Calculated properties

orthorhombic HfPdSb (Pnma, No. 62) by r2SCAN, from the optical spectrum -> Drude plasma frequency 2.64 eV
Ti2Au2Al (I4/mmm), wavelength: 300, thickness: 10 by PBEsol, from the optical spectrum -> Drude plasma frequency 3.71 eV
orthorhombic CdInSr (Pnma, No. 62) by r2SCAN, from the optical spectrum -> Drude plasma frequency 3.41 eV
hexagonal GaPtTi (P63/mmc, No. 194) by r2SCAN, from the optical spectrum -> Drude plasma frequency 3.59 eV
cubic Al5Pt4Si3 (P-43m, No. 215) by r2SCAN, from the optical spectrum -> Drude plasma frequency 5.61 eV
hexagonal AgAuRa (P-6m2, No. 187), wavelength: 633, thickness: 10 by r2SCAN, from the optical spectrum -> Drude plasma frequency 3.97 eV
hexagonal Ca7GeNi (P-6m2, No. 187), wavelength: 633, thickness: 10 by PBEsol, from the optical spectrum -> Drude plasma frequency 2.96 eV
hexagonal BaMg3Te (P-6m2, No. 187), wavelength: 532, thickness: 10 by PBEsol, from the optical spectrum -> Drude plasma frequency 2.10 eV
orthorhombic CaGaIr (Pnma, No. 62), wavelength: 633, thickness: 10 by PBE, from the optical spectrum -> Drude plasma frequency 3.99 eV
LiNbTe2 (P-3m1) by r2SCAN, from the optical spectrum -> Drude plasma frequency 2.15 eV
rhombohedral AsBa2 (R-3m, No. 166) by r2SCAN+rVV10, from the optical spectrum -> Drude plasma frequency 1.90 eV
tetragonal AuGa8 (I4/mmm, No. 139), wavelength: 633, thickness: 10 by PBEsol, from the optical spectrum -> Drude plasma frequency 9.17 eV